Simulation summary

With LDA, we obtain for Mg2RuCu (P4/mmm, tetragonal) ((110) biaxial strain, ε = +3%) a density of states within about 0.2 eV of the Fermi level of 0.456 states/eV per atom, a mean Fermi velocity of 4.406 10⁵ m/s, an energy relative to the unstrained cell of 14.21 meV/atom and a mean in-plane stress, positive in tension of 5.574 GPa. Calculations on Ru2V2CN3 (Cmmm, orthorhombic) (fixed Ti2V2CN3 cell) with LDA yield a density of states within about 0.2 eV of the Fermi level of 0.855 states/eV per atom. With vdW-DF-C09, we obtain for Ti5MoRu4 (P4/mmm) a density of states within about 0.2 eV of the Fermi level of 0.543 states/eV per atom. Calculations on Li8Sn (I4/mmm, tetragonal) with mBEEF yield a density of states within about 0.2 eV of the Fermi level of 0.338 states/eV per atom. With GGA-PBEsol, we obtain for W3N (P6322, hexagonal) a density of states within about 0.2 eV of the Fermi level of 0.528 states/eV per atom. Calculations on RhGe2 (Fm-3m) with vdW-DF3-opt2 yield a density of states within about 0.2 eV of the Fermi level of 0.424 states/eV per atom, a mean Fermi velocity of 7.404 10⁵ m/s, a shear modulus (Hill average) of 15.05 GPa, a Young's modulus (Hill average) of 43.50 GPa, an elastic constant C11 of 149.9 GPa and an elastic constant C12 of 122.3 GPa. Calculations on Pd2Se3 (R-3, rhombohedral) with GGA-PBEsol yield a density of states within about 0.2 eV of the Fermi level of 0.533 states/eV per atom. With GGA-PBEsol, we obtain for Ca2IrO4 (I4/mmm, tetragonal) (fixed Sr2IrO4 cell) a density of states within about 0.2 eV of the Fermi level of 0.540 states/eV per atom. With rev-vdW-DF2, we obtain for TaNb2S3Se3 (P3m1, trigonal) a density of states within about 0.2 eV of the Fermi level of 0.598 states/eV per atom. Calculations on Na2TaBr6 (Fm-3m, cubic) with r²SCAN yield a density of states within about 0.2 eV of the Fermi level of 0.889 states/eV per atom. With GGA-PBEsol, we obtain for CrPt6Cu (Fm-3m, cubic) (pressurized to 4 GPa) (remark: doubtful) a density of states within about 0.2 eV of the Fermi level of 1.099 states/eV per atom. Calculations on Pt2B (Pnnm) (at 4 GPa) with r²SCAN yield a density of states within about 0.2 eV of the Fermi level of 0.218 states/eV per atom.